Calculated properties

| compound | system | theory | remark | isotropic hyperfine interaction with the indium-115 nucleus [MHz] | smallest-magnitude principal value of the ¹¹⁵In hyperfine tensor [MHz] | second-strongest principal hyperfine coupling to the indium-115 nucleus [MHz] | ¹¹⁵In HFCC (largest-magnitude principal component) [MHz] |
|---|---|---|---|---|---|---|---|
| low-density amorphous structure of InGaZnO4 at 4.75 grams per cubic centimetre | In atom (neighbours O at 2.01, 2.06, 2.07 and 2.10 Å; nearest metal Zn at 3.25 Å; 4.76 Å from the defect) at an O vacancy (charge +1; the missing O was bonded to 2 In and 1 Ga; nearest metals Ga at 1.7 Å, In at 2.3 Å, In at 2.3 Å, Ga at 3.3 Å and Zn at 3.3 Å) | HSE06 on r2SCAN geometries | not checked against measurements; a learned potential made the glass; this method's Ga and In couplings were 30 to 70% too small in two measured radicals; the isotropic part lacks core polarization; this form is never the stable one in HSE06 | 186 | 181 | 181 | 196 |
| amorphous In-Ga-Zn oxide (In:Ga:Zn = 2:1:3) | In atom (neighbours O at 2.04, 2.06, 2.07 and 2.08 Å; nearest metal In at 3.31 Å; 2.78 Å from the defect) at an O vacancy (charge +1; the missing O was bonded to 2 In, 1 Ga and 1 Zn; nearest metals In at 1.9 Å, Zn at 2.2 Å, Ga at 2.3 Å, In at 2.8 Å and Zn at 3.7 Å) | HSE06 on r2SCAN geometries | not checked against measurements; a learned potential made the glass; this method's Ga and In couplings were 30 to 70% too small in two measured radicals; the isotropic part lacks core polarization; this form is never the stable one in HSE06 | 71.9 | 67.5 | 68.4 | 79.9 |